Formula & Space group & System & Method & Remark & Result \\
\hline
Bi on Ni's site in amorphous Ni50Zr50 & - & mean over sites & RPBE on r2SCAN geometries & the same calculation in r2SCAN missed its lab check; a learned potential made the glass; only 1 site gave a value; sites were chosen for an easy hop of the host's atom & vacancy-assisted diffusion activation energy measured from the Ni self-diffusion value (difference of migration barriers, less the binding to the vacancy) -0.43 eV \\
subsurface interstitial F under the Si-terminated NiSi2(111) surface & - & the most weakly bound atom of an adsorbed layer of 5.9 F atoms/nm² (3 per cell), with the others left on the surface, most stable site 2.58 to 5.16 Å deep & r2SCAN+rVV10 on rescaled rev-vdW-DF2 geometries & the same calculation in rev-vdW-DF2 missed its lab check on pure metals & energy relative to the F adatom 3.82 eV \\
fluorinated ($\bar{1}$11) facet of m-HfO$_{2}$ carrying 18.3 F per square nanometre & - & reaction Hf* + 4 F* + 4 NH3(g) → Hf vacancy + Hf(NH2)4(g) + 4 HF(g) at a top Hf atom (originally bonded to 6 F; already out on the surface, 6.3 Å from its lattice site), with surface reconstruction, 1.31 nm² surface cell & r2SCAN+rVV10 & this method missed its lab check on which materials etch; the surface has many rebuilt forms, and lower ones may exist; the surface is metastable, as it has a lower form & overall reaction energy per atom removed 7.64 eV \\
monoclinic HfO$_{2}$ & P2$_{1}$/c & complex formed by Sn replacing Hf and an O interstitial, charge +1, spin 1/2, about C1 symmetry, nucleus: Hf with 8 O at 2.09 to 2.27 Å, 2.16 Å from the atom with the most spin & PBEsol on HSE06 geometries & - & atomic spin population (Voronoi partitioning) -0.010 electrons \\
sapphire (Al$_{2}$O$_{3}$) & - & Hg replacing Al, charge +2, spin 1/2, about C1 symmetry, nucleus: O with 3 Al at 1.93 to 2.11 Å and 1 Hg at 2.05 Å, 2.68 Å from the atom with the most spin & PBEsol on HSE06 geometries & - & isotropic part of the ¹⁷O hyperfine tensor -8.16 MHz; anisotropic ¹⁷O hyperfine coupling constant b (A∥ = a + 2b) -7.90 MHz; ¹⁷O C$_{Q}$ -8.22 MHz; atomic spin population (Voronoi partitioning) 0.044 electrons \\
clean InN(10-10) & - & reaction GeH4(g) → GeH3* + H* (dissociative adsorption; GeH3 goes to the N atom and H to the In atom) at two top atoms that face each other across a trough (bare In and bare N), 1.61 nm² cell & transition-state theory on HSE06-D3(BJ)//r2SCAN+rVV10 & r2SCAN+rVV10 missed its lab check on barriers & log10(rate/s⁻¹) per free site from the gas at 1 Torr, 700 °C 4.4; log10 of the rate coefficient in s⁻¹ for crossing the barrier out of the adsorbed state at 400 °C 10.7; log10 of the rate coefficient in s⁻¹ for crossing the barrier out of the adsorbed state at 550 °C 10.8; log10 of the rate coefficient in s⁻¹ for crossing the barrier out of the adsorbed state at 700 °C 11.0 \\
HfS$_{2}$/CuBiP$_{2}$S$_{6}$ heterostructure (monolayer on polar monolayer) & - & (√3×√3)R30° on (1×1), polar layer strained to fit, with HfS$_{2}$ on its Cu-bearing face and its dipole pointing toward that face & rev-vdW-DF2 & not checked against measurements; this method probably binds layers somewhat too strongly & interlayer binding energy E$_{b}$ 18.58 meV Å⁻² \\
the gas-phase abstraction Ru(chd)(CO)3 + F → Ru(cyclo[CH2CHCHCHCHCH])(CO)3 + HF & - & chd: 1,3-cyclohexadiene & ωB97M-V//ωB97X-D3(BJ) & this method missed its lab check on transition metals' reaction enthalpies & reaction enthalpy ΔH$_{r}$ (298 K) -195.5 kJ/mol; Gibbs free energy change for the reaction at 100 °C and 1 bar -209.2 kJ/mol; Gibbs free energy change for the reaction at 200 °C and 1 bar -212.9 kJ/mol; Gibbs free energy change for the reaction at 300 °C and 1 bar -216.7 kJ/mol; Gibbs free energy change for the reaction at 400 °C and 1 bar -220.4 kJ/mol \\
BH$_{3}$* → BH$_{2}$* + H* on Ru(10$\bar{1}$5) precovered with 11.8 B/nm² & - & 1.35 nm² surface supercell & rev-vdW-DF2 & this method missed its lab check on clean surfaces' barriers & E$_{a}$ from the adsorbed reactant 0.18 eV; reverse reaction barrier with respect to separately adsorbed products 0.35 eV; E$_{TS}$ − E(gas-phase reactant) -2.56 eV; TS energy shift, covered minus clean surface, gas-referenced 0.30 eV \\
RuCl$_{2}$* dissociation to RuCl* + Cl* on the Ru/Si termination of CsCl-type RuSi(110), Si-precovered at 14.4 nm⁻² & - & 0.97 nm² surface supercell & rev-vdW-DF2 & the saddle has no imaginary mode on a rigid slab; a lower path, on which other bonds change too, may exist & d$_{TS}$(Ru-Cl), breaking bond 2.61 Å; net charge on the adsorbate at the saddle point (Bader partitioning) -1.45 e; ΔZPE‡ (forward) -0.01 eV \\
bare Si0.5Ge0.5(100), with buckled dimers (p(2×2)) & - & surface Ge atom (bonded to 3 Si, and to Sn of the adsorbate; 0.5 Å below the adsorbate-free surface's top heavy atom) beside reacted Sn(NMe2)4 (split into C6H18N3Sn (on Ge and Si) and C2H6N (on Si)), coverage 0.82 per nm² & HSE06 ΔSCF on r2SCAN+rVV10 geometries & its lab check passed, but had no case like this; one random arrangement of the alloy; a 3p hole stands in for the 3d one; other products may be lower & Ge 3d5/2 binding energy (referenced to the vacuum level of the adsorbate-free surface, calibrated to one measured line) 34.41 eV; Ge 3d5/2 BE shift from the substrate signal 0.47 eV \\
short-circuited metal-insulator-metal stack (metal: Mo(110), insulator: wurtzite Al$_{0.67}$Sc$_{0.33}$N(0001)) & - & 8 cation planes thick, ordered alloy with zigzag chains of the rarer cation, bcc Mo strained to fit the film, abrupt single-domain model, with Hf in place of all the outermost cations at its top interface, at the bottom electrode & TASK on r2SCAN+rVV10 geometries & the same calculation in r2SCAN+rVV10 missed its lab check; includes any change in the interface's bonding & change in electron Schottky barrier height on polarization reversal (P away from minus toward the electrode) -0.58 eV \\